Relaxed structures from a DFT study of O on As's site in Ga7AlAs8 (F-43m)

They can include metastable forms and reference structures, such as a clean host or a free molecule. Learned potentials proposed many of the starting structures, and made any amorphous part.

A periodic cell (Al8As63Ga56O, atomic moments summing to 0.5 μB), relaxed in r2SCAN with forces of up to 0.13 eV/Å left:
128
Lattice="-11.3396 0 11.3396 0 11.3396 11.3396 -11.3396 11.3396 0" pbc="T T T"
Ga -0.001 0.007 0.007
As -1.417 1.423 1.425
As -4.255 4.254 1.418
As -7.089 7.092 1.417
As -9.926 9.936 1.435
Ga -5.675 2.837 2.837
Ga -2.837 5.668 2.843
Ga -14.175 11.338 2.842
As -7.084 9.931 4.249
As -4.256 1.42 4.257
As -7.089 4.257 4.254
As -1.408 4.258 4.257
As -9.924 7.087 4.251
As -4.257 7.089 4.255
As -12.765 9.918 4.266
As -9.835 12.848 4.261
Ga -2.836 2.844 5.668
Al -5.67 5.669 5.669
Ga -0.028 5.694 5.697
Ga -8.497 8.503 5.663
Al -11.299 11.373 5.655
As -7.08 12.838 7.012
As -7.088 1.418 7.09
As -9.923 4.248 7.085
As -4.254 4.256 7.089
As -12.764 7.072 7.072
As -7.084 7.084 7.084
As -1.442 7.109 7.109
As -15.599 9.91 7.072
As -9.918 9.924 7.074
As -4.263 9.935 7.089
As -12.745 12.759 7.066
As -9.915 15.634 7.087
Ga -11.35 2.84 8.509
Ga -8.497 5.661 8.503
Ga -11.338 8.496 8.496
Ga -5.674 8.506 8.507
Ga -0.009 8.52 8.52
Ga -14.161 11.325 8.478
Ga -19.845 11.35 8.52
Ga -8.498 11.369 8.462
Ga -17.004 14.172 8.505
Ga -11.322 14.167 8.483
Ga -14.184 17.008 8.517
Ga -8.526 17.05 8.53
As -9.926 1.433 9.936
As -7.084 4.246 9.929
As -12.765 4.269 9.918
As -15.602 7.07 9.91
As -9.918 7.073 9.923
As -4.264 7.089 9.937
As -18.421 9.909 9.907
As -12.753 9.912 9.914
As -7.094 9.922 9.922
As -1.43 9.936 9.932
As -15.579 12.738 9.901
As -9.908 12.761 9.912
As -4.261 12.763 9.928
As -12.736 15.593 9.904
As -7.093 15.597 9.908
As -9.946 18.447 9.955
Ga -14.172 2.841 11.337
Ga -19.845 8.523 11.349
Ga -14.163 8.477 11.325
Al -16.986 11.315 11.316
Ga -11.319 11.323 11.322
Al -5.678 11.34 11.341
Ga -14.147 14.15 11.307
Ga -8.501 14.185 11.34
Ga -5.681 17.004 11.339
Al -11.299 5.655 11.373
Ga -8.499 8.463 11.369
Ga -2.842 8.509 11.35
Ga -19.83 14.17 11.362
Ga -17 16.989 11.357
Al -11.355 17.011 11.354
As -15.579 9.9 12.739
As -18.399 12.733 12.731
As -12.736 12.74 12.74
As -15.565 15.56 12.733
As -7.081 7.011 12.837
As -12.746 7.066 12.758
As -9.908 9.914 12.763
As -4.261 9.924 12.765
As -7.089 12.76 12.756
As -9.928 15.594 12.757
As -12.776 18.425 12.772
As -9.836 4.26 12.85
Ga -17.007 8.507 14.172
Ga -11.321 8.481 14.168
Ga -14.149 11.309 14.15
Ga -8.501 11.344 14.184
Ga -19.829 11.362 14.169
Ga -22.665 14.175 14.177
Ga -17 14.166 14.165
Ga -11.343 14.172 14.172
Ga -14.205 17 14.178
Ga -8.506 17.009 14.172
Ga -17.001 19.829 14.184
Ga -11.351 19.847 14.179
Ga -19.733 16.918 14.428
As -9.916 7.082 15.634
As -12.736 9.904 15.59
As -7.096 9.911 15.598
As -15.567 12.734 15.561
As -9.931 12.756 15.595
As -12.772 15.584 15.588
As -15.711 18.316 15.613
O -18.726 15.961 15.972
Al -17.366 16.838 16.84
Ga -19.731 14.433 16.919
Ga -14.184 8.517 17.007
Ga -8.526 8.527 17.049
Ga -5.68 11.338 17.005
Ga -17 11.358 16.991
Al -11.356 11.352 17.012
Ga -14.208 14.178 17.003
Ga -8.504 14.173 17.006
Ga -11.341 16.996 16.998
Ga -14.227 19.786 16.995
As -15.711 15.614 18.318
As -9.944 9.953 18.446
As -12.773 12.774 18.425
As -18.447 18.407 18.408
Ga -14.182 11.353 19.846
Ga -16.998 14.182 19.829
Ga -14.228 16.996 19.786
Ga -17.014 19.819 19.819

A periodic cell (Al4As31Ga28O, charge +1), relaxed in r2SCAN with forces of up to 0.26 eV/Å left:
64
Lattice="0 11.3396 0 -11.3396 0 0 0 0 11.3396" pbc="T T T"
Al -5.66 0.017 0.017
Ga -2.839 2.824 0.006
Al -11.316 5.674 0.027
Ga -8.515 8.494 0.012
As -1.406 1.422 1.42
As -4.274 4.286 1.445
As -1.412 7.093 1.414
As -9.915 9.934 1.422
As -4.246 9.925 1.413
As -7.094 1.469 1.463
As -9.855 4.248 1.476
As -7.056 7.06 1.455
Ga -8.496 0.006 2.839
Ga -2.837 0.011 2.823
Ga -11.333 2.844 2.835
Ga -2.832 5.698 2.842
Ga -11.319 8.496 2.825
Ga -5.641 8.505 2.842
Ga -5.726 2.934 2.916
Ga -8.376 5.592 2.956
As -9.86 1.482 4.245
As -1.419 4.255 4.247
As -7.084 9.919 4.247
As -4.283 1.453 4.271
O -7.036 4.336 4.331
As -4.344 6.994 4.267
As -9.878 7.054 4.277
As -1.422 9.912 4.265
Al -5.933 5.417 5.421
Ga -8.377 2.964 5.579
Al -11.317 0.024 5.674
Ga -2.836 2.847 5.678
Ga -0.005 5.669 5.662
Ga -8.493 8.507 5.682
Ga -2.884 8.457 5.67
Ga -5.672 11.333 5.66
As -7.052 1.472 7.044
As -9.869 4.286 7.044
As -4.338 4.263 6.991
As -7.079 7.006 6.997
As -1.414 1.427 7.08
As -1.414 7.086 7.077
As -9.916 9.927 7.081
As -4.254 9.927 7.078
Ga -8.506 0.02 8.484
Ga -2.828 0.004 8.501
Ga -11.318 2.832 8.485
Ga -5.642 2.851 8.503
Ga -8.491 5.697 8.504
Ga -2.876 5.675 8.45
Ga -11.334 8.51 8.503
Ga -5.667 8.467 8.45
As -9.911 1.427 9.922
As -4.253 1.417 9.923
As -7.083 4.258 9.915
As -1.418 4.268 9.909
As -9.924 7.083 9.927
As -4.254 7.089 9.909
As -7.075 9.918 9.912
As -1.411 9.928 9.916
Ga -11.335 0.003 11.332
Ga -8.495 2.845 11.335
Ga -5.668 5.676 11.326
Ga -2.827 8.511 11.327

A periodic cell (Al4As31Ga28O, charge +1), relaxed in r2SCAN with forces of up to 0.31 eV/Å left:
64
Lattice="0 11.3396 0 -11.3396 0 0 0 0 11.3396" pbc="T T T"
Al -5.667 0.025 0.004
Al -11.312 5.68 0.032
Ga -8.514 8.498 0.016
As -1.414 1.439 1.413
As -7.112 1.468 1.442
As -4.258 4.318 1.42
As -1.412 7.103 1.411
As -9.925 9.939 1.414
As -4.256 9.938 1.41
As -9.84 4.279 1.497
As -7.073 7.059 1.461
Ga -8.506 0.008 2.834
Ga -2.84 0.023 2.816
Ga -5.665 2.896 2.828
Ga -0.002 2.869 2.822
Ga -2.835 5.722 2.846
Ga -11.319 8.501 2.827
Ga -5.656 8.516 2.83
Ga -8.31 5.56 3.023
As -9.896 1.473 4.233
As -1.424 4.273 4.244
As -7.093 9.932 4.244
As -4.282 1.462 4.271
O -7.059 4.462 4.283
As -4.347 7.026 4.261
As -9.874 7.056 4.263
As -1.431 9.92 4.256
Al -5.953 5.468 5.402
Ga -8.484 2.906 5.65
Ga -5.682 0.004 5.657
Al -0.001 0.024 5.674
Ga -2.842 2.871 5.676
Ga -0.015 5.695 5.656
Ga -8.513 8.521 5.675
Ga -2.891 8.478 5.667
As -4.365 4.279 6.972
As -7.092 7.037 6.997
As -1.427 1.438 7.077
As -7.061 1.476 7.055
As -9.905 4.311 7.067
As -1.429 7.099 7.078
As -9.928 9.941 7.083
As -4.26 9.943 7.078
Ga -2.895 5.682 8.439
Ga -5.675 8.487 8.448
Ga -8.517 0.027 8.493
Ga -2.833 0.015 8.502
Ga -0.002 2.842 8.493
Ga -5.654 2.875 8.503
Ga -8.496 5.721 8.504
Ga -0.004 8.518 8.501
As -9.924 1.439 9.922
As -4.262 1.431 9.914
As -7.095 4.277 9.915
As -1.427 4.289 9.905
As -9.933 7.098 9.929
As -4.26 7.104 9.901
As -7.083 9.926 9.911
As -1.42 9.933 9.918
Ga -0.005 0.012 11.33
Ga -2.84 2.839 11.33
Ga -8.514 2.869 11.334
Ga -5.678 5.7 11.318
Ga -2.836 8.518 11.329

A periodic cell (Al4As31Ga28O, charge +1), relaxed in r2SCAN with forces of up to 0.29 eV/Å left:
64
Lattice="0 11.3396 0 -11.3396 0 0 0 0 11.3396" pbc="T T T"
Al -11.274 5.667 0.035
Ga -8.495 8.489 0.015
As -7.088 1.447 1.423
As -1.381 1.438 1.416
As -4.222 4.319 1.403
As -1.372 7.099 1.408
As -9.896 9.937 1.416
As -4.22 9.934 1.398
As -9.8 4.277 1.508
As -7.044 7.07 1.458
Ga -2.804 0.007 2.811
Ga -5.585 2.835 2.763
Ga -11.309 2.872 2.826
Ga -2.8 5.72 2.84
Ga -11.279 8.491 2.832
Ga -5.614 8.515 2.825
Ga -8.471 11.338 2.839
Ga -8.252 5.57 3.035
As -9.887 1.445 4.235
As -1.405 4.264 4.245
O -7.016 4.56 4.247
As -7.068 9.917 4.244
As -4.249 1.437 4.265
As -9.843 7.047 4.266
As -4.3 7.031 4.256
As -1.403 9.908 4.253
Al -5.92 5.492 5.381
Al -11.33 0.007 5.677
Ga -8.541 2.817 5.738
Ga -2.824 2.86 5.673
Ga -11.335 5.69 5.65
Ga -8.494 8.516 5.682
Ga -2.856 8.476 5.667
Ga -5.661 11.329 5.652
As -4.34 4.282 6.96
As -7.065 7.033 6.996
As -7.032 1.446 7.076
As -1.409 1.43 7.08
As -9.899 4.31 7.086
As -1.406 7.092 7.08
As -9.913 9.932 7.085
As -4.24 9.93 7.077
Ga -2.869 5.673 8.44
Ga -5.66 8.479 8.448
Ga -8.502 0.006 8.501
Ga -2.819 0.007 8.499
Ga -11.328 2.833 8.501
Ga -5.618 2.876 8.495
Ga -8.458 5.713 8.505
Ga -11.326 8.511 8.505
As -9.906 1.43 9.924
As -4.237 1.429 9.914
As -7.068 4.26 9.913
As -1.401 4.281 9.91
As -9.907 7.088 9.922
As -4.24 7.097 9.899
As -7.066 9.913 9.912
As -1.403 9.93 9.916
Ga -11.323 0.003 11.332
Al -5.639 0.008 11.331
Ga -2.809 2.831 11.328
Ga -8.496 2.863 11.334
Ga -5.665 5.697 11.315
Ga -2.806 8.503 11.325

A periodic cell (Al8As63Ga56O, charge -1), relaxed in r2SCAN with forces of up to 0.25 eV/Å left:
128
Lattice="-11.3396 0 11.3396 0 11.3396 11.3396 -11.3396 11.3396 0" pbc="T T T"
Ga -5.668 5.67 0.013
Ga -8.51 8.533 0.024
As -1.388 1.412 1.442
As -4.242 4.248 1.424
As -7.088 7.096 1.425
As -9.927 9.951 1.444
Ga -5.666 2.831 2.837
Ga -8.508 5.671 2.836
Ga -11.357 8.519 2.84
Ga -14.16 11.322 2.839
As -4.246 1.408 4.249
As -1.386 4.248 4.248
As -9.929 7.093 4.248
As -4.24 7.096 4.245
As -7.084 9.947 4.247
As -7.083 4.255 4.251
As -12.76 9.918 4.287
As -9.784 12.889 4.315
Ga -2.822 2.839 5.657
Al -5.663 5.683 5.654
Ga -8.499 8.518 5.657
Al -11.281 11.398 5.65
As -1.377 7.092 7.036
As -4.254 9.966 7.033
As -7.089 1.408 7.071
As -9.929 4.249 7.071
As -4.249 4.257 7.063
As -12.767 7.078 7.081
As -7.085 7.094 7.07
As -15.597 9.905 7.079
As -9.92 9.937 7.076
As -12.74 12.76 7.078
As -7.052 12.756 7.131
As -9.934 15.634 7.147
Ga -5.667 2.837 8.487
Ga -14.18 5.666 8.514
Ga -8.498 5.664 8.49
Ga -2.799 5.674 8.455
Ga -17.009 8.502 8.52
Ga -11.338 8.506 8.488
Ga -5.662 8.542 8.458
Ga -14.162 11.328 8.482
Ga -8.503 11.336 8.516
Ga -11.341 14.172 8.522
Ga -5.632 14.16 8.551
Ga -8.522 17.049 8.565
As -9.955 1.385 9.85
As -4.212 7.125 9.84
As -12.748 4.25 9.925
As -7.082 4.249 9.909
As -15.584 7.091 9.942
As -9.92 7.083 9.907
As -18.43 9.93 9.926
As -12.752 9.917 9.921
As -7.073 9.918 9.925
As -1.419 9.924 9.911
As -15.585 12.75 9.898
As -9.924 12.749 9.94
As -12.758 15.605 9.923
As -7.085 15.591 9.941
As -4.228 12.736 9.963
As -9.948 18.456 9.969
Ga -8.55 2.789 11.275
Al -11.312 5.66 11.343
Ga -5.616 5.72 11.261
Ga -8.489 8.477 11.341
Ga -2.833 8.507 11.333
Al -17.009 11.358 11.33
Ga -14.185 14.174 11.329
Ga -14.146 2.828 11.359
Ga -14.158 8.507 11.364
Ga -11.34 11.322 11.361
Al -5.662 11.322 11.361
Ga -8.503 14.176 11.354
Al -11.364 17.024 11.365
As -9.885 4.231 12.735
As -7.057 7.045 12.728
As -18.447 12.771 12.716
As -15.609 15.613 12.707
As -12.73 7.073 12.763
As -15.599 9.94 12.752
As -9.908 9.895 12.763
As -4.252 9.898 12.777
As -7.084 12.748 12.763
As -12.768 12.761 12.757
As -9.933 15.597 12.759
As -12.787 18.43 12.784
Ga -17.45 14.617 14.067
Ga -19.35 16.518 14.125
Ga -14.157 5.663 14.18
Ga -11.243 8.408 14.205
Ga -17.008 8.52 14.177
Ga -8.495 11.322 14.182
Ga -19.837 11.393 14.18
Ga -14.259 11.424 14.188
Ga -22.619 14.174 14.178
Ga -11.35 14.179 14.179
Ga -14.236 17.005 14.182
Ga -17.004 19.782 14.179
As -9.707 6.879 15.49
As -12.754 9.924 15.544
As -15.796 12.969 15.465
As -7.085 9.885 15.587
As -9.93 12.745 15.586
As -12.788 15.588 15.585
As -15.747 18.27 15.655
O -18.464 15.657 16.454
Ga -14.154 8.529 16.99
Al -11.364 11.327 16.989
Ga -5.677 11.323 16.995
Ga -16.992 11.424 16.951
Ga -14.259 14.164 16.968
Ga -8.51 14.168 16.995
Ga -22.602 17.027 16.959
Ga -11.354 17 16.993
Ga -19.86 19.77 16.977
Ga -14.243 19.769 16.991
Al -17.278 16.775 17.102
Ga -19.67 14.372 17.152
As -9.933 9.893 18.376
As -12.797 12.758 18.377
As -15.604 15.586 18.453
As -18.445 18.433 18.474
Ga -11.337 8.508 19.833
Ga -14.176 11.344 19.831
Ga -8.513 11.301 19.802
Ga -11.377 14.166 19.804
Ga -11.339 11.339 22.667

A periodic cell (Al4As31Ga28O, atomic moments summing to 0.5 μB), relaxed in r2SCAN with forces of up to 0.17 eV/Å left:
64
Lattice="0 11.3396 0 -11.3396 0 0 0 0 11.3396" pbc="T T T"
Ga -8.493 2.847 0.005
Ga -2.851 2.84 0.038
Ga -5.675 5.668 0.012
Al -5.682 0.03 0.052
As -1.41 1.425 1.437
As -9.924 4.262 1.401
As -7.093 7.107 1.401
As -1.435 7.099 1.411
As -9.924 9.936 1.417
As -4.267 9.919 1.433
As -7.082 1.504 1.51
As -4.315 4.252 1.5
Ga -8.497 0.007 2.837
Ga -2.85 0.011 2.834
Ga -11.315 2.852 2.841
Ga -8.502 5.679 2.83
Ga -2.849 5.687 2.842
Ga -0.016 8.519 2.826
Ga -5.662 8.471 2.851
Ga -5.776 2.957 3.095
As -9.928 7.103 4.242
As -4.261 1.433 4.289
As -9.824 1.499 4.262
As -1.423 4.251 4.254
As -4.359 6.959 4.295
As -7.077 9.917 4.253
As -1.429 9.933 4.261
O -6.756 3.964 4.631
Al -5.861 5.312 5.507
Ga -8.257 2.942 5.595
Al -11.293 0.028 5.66
Ga -2.816 2.828 5.697
Ga -11.327 5.668 5.652
Ga -2.878 8.445 5.657
Ga -8.49 8.486 5.666
Ga -5.654 11.318 5.683
As -9.831 4.27 7.022
As -7.067 6.972 6.982
As -7.044 1.424 7.092
As -1.387 1.408 7.091
As -4.27 4.246 7.062
As -1.417 7.071 7.079
As -9.903 9.922 7.075
As -4.247 9.894 7.093
Ga -8.5 0.008 8.495
Ga -2.829 0 8.506
Ga -11.29 2.84 8.474
Ga -5.624 2.826 8.522
Ga -8.492 5.69 8.502
Ga -2.849 5.664 8.489
Ga -5.684 8.446 8.454
Ga -11.338 8.51 8.487
As -9.908 1.421 9.925
As -7.074 4.25 9.914
As -1.412 4.252 9.91
As -9.934 7.088 9.916
As -4.262 7.075 9.917
As -7.068 9.934 9.908
As -1.415 9.921 9.919
As -4.244 1.401 9.958
Ga -0.003 0.01 11.336
Al -0.015 5.681 11.337
Ga -8.513 8.524 11.317
Ga -2.851 8.514 11.33

A periodic cell (Al4As31Ga28O, charge +1), relaxed in HSE06:
64
Lattice="0 11.3396 0 -11.3396 0 0 0 0 11.3396" pbc="T T T"
Ga -8.502 2.877 0.003
Al -11.314 5.665 0.061
Ga -8.514 8.483 0.056
As -7.112 1.378 1.381
As -1.399 1.42 1.419
As -4.203 4.297 1.373
As -1.425 7.083 1.438
As -9.917 9.942 1.445
As -4.249 9.908 1.416
As -9.836 4.268 1.527
As -7.088 7.021 1.513
Ga -5.367 2.553 2.538
Ga -11.33 2.84 2.84
Ga -11.326 8.494 2.837
Ga -5.653 8.492 2.847
Ga -2.79 11.298 2.816
Ga -8.504 0.007 2.882
Ga -2.844 5.693 2.883
Ga -8.4 5.591 3.108
As -4.213 1.375 4.283
As -9.843 1.525 4.274
As -1.414 4.26 4.258
As -4.385 6.98 4.294
As -9.922 7.09 4.313
As -7.094 9.91 4.261
As -1.408 9.899 4.282
O -7.344 4.571 4.577
Al -6.047 5.495 5.508
Ga -8.405 3.104 5.592
Ga -5.711 0 5.671
Al -11.321 0.055 5.672
Ga -2.848 2.88 5.681
Ga -0.041 5.696 5.697
Ga -8.529 8.538 5.715
Ga -2.913 8.465 5.672
As -7.087 1.519 7.019
As -4.382 4.28 6.984
As -1.427 1.447 7.081
As -9.918 4.316 7.089
As -7.12 7.072 7.071
As -1.454 7.108 7.103
As -4.275 9.938 7.086
As -9.944 9.963 7.104
Ga -2.831 0.008 8.495
Ga -8.511 0.057 8.483
Ga -11.327 2.844 8.492
Ga -5.652 2.843 8.498
Ga -8.526 5.717 8.54
Ga -2.905 5.672 8.459
Ga -5.677 8.488 8.482
Ga -0.01 8.52 8.52
As -9.919 1.447 9.937
As -4.255 1.413 9.919
As -7.089 4.262 9.91
As -1.404 4.286 9.899
As -4.271 7.089 9.926
As -7.108 9.906 9.905
As -1.424 9.935 9.928
As -9.947 7.101 9.966
Ga -11.328 0.001 11.337
Ga -2.79 2.821 11.295
Ga -5.703 5.679 11.335
Ga -2.827 8.497 11.335
Al -5.658 11.296 11.306

A periodic cell (Al4As31Ga28O, net moment 1 μB), relaxed in HSE06 with forces of up to 0.15 eV/Å left:
64
Lattice="0 11.3396 0 -11.3396 0 0 0 0 11.3396" pbc="T T T"
Ga -8.486 2.848 0.009
Ga -5.673 5.661 0.017
Ga -8.501 8.487 0.043
Al -11.31 5.655 0.056
As -7.071 1.414 1.4
As -1.399 1.415 1.417
As -4.228 4.241 1.397
As -1.423 7.069 1.436
As -9.91 9.933 1.443
As -4.242 9.903 1.41
As -9.835 4.256 1.512
As -7.088 7.023 1.502
Ga -8.481 0.026 2.845
Ga -11.333 2.843 2.84
Ga -5.66 2.839 2.83
Ga -11.324 8.484 2.833
Ga -5.652 8.488 2.845
Ga -2.812 11.315 2.823
Ga -2.873 5.674 2.854
Ga -8.387 5.567 3.092
As -4.231 1.408 4.233
As -9.837 1.517 4.261
As -1.422 4.264 4.255
As -4.381 6.98 4.298
As -9.906 7.079 4.295
As -7.087 9.916 4.256
As -1.399 9.905 4.264
O -7.381 4.585 4.623
Al -6.032 5.474 5.5
Ga -5.673 0.021 5.649
Ga -8.397 3.087 5.589
Al -11.312 0.052 5.658
Ga -2.86 2.852 5.662
Ga -0.028 5.691 5.689
Ga -8.513 8.528 5.703
Ga -2.898 8.466 5.656
As -7.076 1.513 7.018
As -4.369 4.276 6.981
As -1.42 1.44 7.072
As -9.915 4.299 7.089
As -7.098 7.062 7.059
As -1.454 7.099 7.097
As -4.274 9.927 7.076
As -9.936 9.96 7.094
Ga -2.831 0.002 8.485
Ga -8.497 0.051 8.475
Ga -11.328 2.84 8.492
Ga -5.649 2.847 8.501
Ga -8.518 5.714 8.528
Ga -2.895 5.655 8.459
Ga -5.676 8.484 8.483
Ga -0.003 8.513 8.508
As -9.914 1.437 9.927
As -4.251 1.405 9.916
As -7.087 4.265 9.913
As -1.401 4.272 9.905
As -4.268 7.076 9.92
As -7.09 9.919 9.907
As -1.42 9.928 9.92
As -9.943 7.097 9.963
Ga -2.809 2.825 11.313
Ga -2.825 8.486 11.331
Ga -11.325 11.337 11.336
Al -5.659 11.319 11.332

A periodic cell (Al4As31Ga28O, charge -1), relaxed in HSE06 with forces of up to 0.22 eV/Å left:
64
Lattice="0 11.3396 0 -11.3396 0 0 0 0 11.3396" pbc="T T T"
Al -5.693 0.032 0.046
Ga -2.864 2.854 0.043
As -9.951 4.247 1.315
As -7.079 7.129 1.338
As -1.42 1.433 1.442
As -7.089 1.519 1.439
As -1.447 7.098 1.419
As -4.27 9.93 1.437
As -9.929 9.954 1.421
As -4.338 4.257 1.463
Ga -8.2 5.363 2.644
Ga -8.485 0.053 2.81
Ga -11.306 2.869 2.826
Ga -2.89 5.678 2.829
Ga -11.289 8.457 2.823
Ga -5.678 8.469 2.842
Ga -2.925 0.09 2.861
Ga -6.295 3.464 2.943
As -4.45 1.633 4.124
As -9.753 6.931 4.107
As -1.425 4.264 4.231
As -7.08 9.941 4.23
As -1.421 9.934 4.221
As -9.795 1.549 4.272
As -4.391 6.953 4.313
O -6.848 4.069 5.015
Al -11.293 0.043 5.615
Ga -5.62 0.06 5.595
Ga -2.888 2.812 5.603
Ga -11.278 5.686 5.585
Ga -8.491 8.445 5.585
Ga -2.876 8.462 5.624
Ga -8.275 2.97 5.745
Al -5.86 5.371 5.711
As -1.423 1.419 7.023
As -1.387 7.084 7.021
As -9.906 9.9 7.004
As -4.249 9.94 7.036
As -7.033 1.389 7.115
As -4.221 4.229 7.108
As -9.888 4.286 7.065
As -7.09 7.049 7.05
Ga -0.007 2.837 8.447
Ga -5.666 8.513 8.449
Ga -2.831 0.013 8.475
Ga -5.636 2.825 8.539
Ga -8.514 5.704 8.524
Ga -2.804 5.684 8.466
Ga 0.001 8.524 8.453
Ga -8.511 11.313 8.456
As -9.952 1.386 9.854
As -1.427 4.248 9.904
As -7.085 4.263 9.917
As -9.955 7.117 9.92
As -4.225 7.117 9.866
As -7.075 9.949 9.9
As -1.418 9.931 9.895
As -4.239 1.396 9.957
Ga -0.023 0.014 11.333
Ga -8.542 2.793 11.274
Ga -5.626 5.709 11.301
Al -0.043 5.693 11.316
Ga -2.844 8.536 11.331
Ga -8.521 8.552 11.311

A periodic cell (Al4As31Ga28O, charge +1), relaxed in DD-RSH-CAM with forces of up to 0.26 eV/Å left:
64
Lattice="0 11.3396 0 -11.3396 0 0 0 0 11.3396" pbc="T T T"
Ga -8.502 2.88 0.002
Al -11.314 5.662 0.065
Ga -8.511 8.481 0.059
As -7.114 1.378 1.38
As -1.401 1.421 1.418
As -4.207 4.301 1.377
As -1.422 7.08 1.437
As -9.916 9.942 1.446
As -4.25 9.912 1.413
As -9.833 4.273 1.529
As -7.09 7.018 1.517
Ga -5.381 2.565 2.55
Ga -11.329 2.839 2.839
Ga -11.322 8.492 2.838
Ga -5.651 8.49 2.846
Ga -2.793 11.301 2.82
Ga -8.505 0.007 2.885
Ga -2.845 5.695 2.887
Ga -8.389 5.583 3.113
As -4.219 1.38 4.287
As -9.842 1.526 4.28
As -1.411 4.259 4.257
As -4.393 6.973 4.301
As -9.916 7.084 4.309
As -7.095 9.906 4.26
As -1.404 9.9 4.285
O -7.336 4.569 4.576
Al -6.052 5.486 5.5
Ga -8.395 3.109 5.584
Al -11.321 0.057 5.671
Ga -2.849 2.882 5.68
Ga -0.039 5.697 5.697
Ga -8.53 8.536 5.715
Ga -2.916 8.463 5.671
Ga -5.714 11.338 5.671
As -7.089 1.523 7.015
As -4.389 4.286 6.976
As -1.424 1.447 7.078
As -9.913 4.313 7.084
As -7.114 7.065 7.062
As -1.455 7.108 7.103
As -4.276 9.939 7.085
As -9.946 9.968 7.102
Ga -2.831 0.008 8.494
Ga -8.508 0.061 8.481
Ga -11.323 2.845 8.49
Ga -5.651 2.843 8.497
Ga -8.526 5.718 8.538
Ga -2.908 5.67 8.456
Ga -5.677 8.485 8.48
Ga -0.01 8.52 8.52
As -9.918 1.448 9.937
As -4.258 1.41 9.924
As -7.089 4.261 9.907
As -1.4 4.29 9.899
As -4.271 7.088 9.927
As -7.107 9.906 9.905
As -1.424 9.936 9.928
As -9.951 7.098 9.971
Ga -11.327 0.001 11.338
Ga -2.792 2.825 11.297
Ga -5.706 5.679 11.334
Ga -2.827 8.495 11.334
Al -5.661 11.295 11.307

A periodic cell (Al4As31Ga28O, net moment 1 μB), relaxed in DD-RSH-CAM with forces of up to 0.16 eV/Å left:
64
Lattice="0 11.3396 0 -11.3396 0 0 0 0 11.3396" pbc="T T T"
Ga -8.487 2.846 0.015
Ga -5.675 5.66 0.02
Ga -8.497 8.481 0.045
Ga -11.322 11.338 -0.001
Al -11.311 5.652 0.06
As -7.063 1.409 1.4
As -1.398 1.419 1.419
As -4.232 4.24 1.402
As -1.42 7.07 1.435
As -9.909 9.931 1.441
As -4.248 9.904 1.411
As -9.826 4.269 1.514
As -7.094 7.014 1.509
Ga -8.487 0.03 2.845
Ga -11.324 2.844 2.838
Ga -5.673 2.847 2.836
Ga -11.319 8.482 2.836
Ga -5.653 8.483 2.848
Ga -2.811 11.315 2.823
Ga -2.873 5.676 2.856
Ga -8.369 5.555 3.105
As -4.24 1.411 4.23
As -1.423 4.259 4.25
As -7.087 9.922 4.249
As -9.832 1.522 4.273
As -4.389 6.967 4.307
As -9.902 7.073 4.291
As -1.398 9.905 4.273
O -7.381 4.595 4.63
Al -6.044 5.466 5.495
Ga -8.38 3.105 5.573
Ga -5.677 0.022 5.65
Al -11.309 0.054 5.659
Ga -2.865 2.853 5.659
Ga -0.03 5.688 5.686
Ga -8.513 8.531 5.697
Ga -2.902 8.461 5.657
As -7.083 1.52 7.008
As -4.376 4.283 6.971
As -1.421 1.439 7.066
As -9.912 4.295 7.084
As -7.1 7.059 7.054
As -1.45 7.099 7.098
As -4.271 9.931 7.076
As -9.935 9.96 7.092
Ga -2.83 0.004 8.486
Ga -8.496 0.057 8.47
Ga -11.324 2.838 8.488
Ga -5.65 2.848 8.496
Ga -8.518 5.708 8.531
Ga -2.901 5.655 8.457
Ga -5.674 8.48 8.478
Ga -0.005 8.516 8.512
As -9.912 1.438 9.929
As -4.255 1.407 9.918
As -7.087 4.26 9.918
As -1.397 4.278 9.9
As -4.269 7.077 9.923
As -7.091 9.917 9.901
As -1.42 9.931 9.925
As -9.947 7.092 9.965
Ga -2.807 2.827 11.313
Ga -2.825 8.486 11.331
Al -5.659 11.314 11.328

A periodic cell (Al4As31Ga28O, charge -1), relaxed in DD-RSH-CAM with forces of up to 0.30 eV/Å left:
64
Lattice="0 11.3396 0 -11.3396 0 0 0 0 11.3396" pbc="T T T"
Al -5.694 0.03 0.048
Ga -2.866 2.854 0.047
As -9.95 4.253 1.314
As -7.084 7.124 1.343
As -1.418 1.434 1.444
As -7.077 1.524 1.439
As -1.447 7.096 1.419
As -4.274 9.929 1.437
As -9.929 9.956 1.424
As -4.345 4.247 1.47
Ga -8.201 5.357 2.66
Ga -8.481 0.057 2.809
Ga -11.303 2.872 2.827
Ga -2.894 5.675 2.83
Ga -11.288 8.455 2.826
Ga -5.68 8.465 2.845
Ga -2.93 0.094 2.86
Ga -6.287 3.453 2.962
As -4.459 1.642 4.116
As -9.748 6.925 4.102
As -1.425 4.265 4.232
As -7.081 9.941 4.23
As -1.42 9.94 4.222
As -9.788 1.555 4.277
As -4.401 6.943 4.321
O -6.842 4.072 5.011
Al -11.288 0.046 5.611
Ga -5.621 0.063 5.593
Ga -2.891 2.813 5.601
Ga -11.276 5.687 5.584
Ga -8.491 8.443 5.583
Ga -2.878 8.46 5.62
Ga -8.263 2.984 5.736
Al -5.867 5.363 5.706
As -1.422 1.417 7.016
As -7.086 7.044 7.045
As -1.386 7.086 7.018
As -9.908 9.902 6.997
As -4.248 9.942 7.032
As -7.034 1.393 7.113
As -4.226 4.232 7.105
As -9.884 4.285 7.062
Ga -0.007 2.838 8.443
Ga -5.667 8.514 8.445
Ga -2.83 0.013 8.474
Ga -5.635 2.825 8.541
Ga -8.515 5.706 8.526
Ga -2.802 5.685 8.463
Ga 0 8.526 8.451
Ga -8.511 11.313 8.452
As -9.954 1.385 9.851
As -1.426 4.248 9.906
As -7.086 4.263 9.918
As -9.961 7.117 9.925
As -4.225 7.118 9.864
As -1.418 9.931 9.894
As -7.071 9.951 9.902
As -4.24 1.39 9.962
Ga -0.023 0.014 11.334
Ga -8.541 2.791 11.274
Ga -5.624 5.708 11.303
Al -0.046 5.693 11.318
Ga -2.844 8.536 11.331
Ga -8.521 8.552 11.313
